DFT results

Within DFT (r2SCAN), NiAs-type titanium(II) telluride (remark: the magnetic order is undecided) is found to have a highest magnetic moment on any atom of 0.10 μ_B, a spontaneous magnetization of 0.03 T, an abs(P(E$_{F}$)) of 10 % and an energy by which FM order is favored over the best competing order of 1 meV per magnetic atom.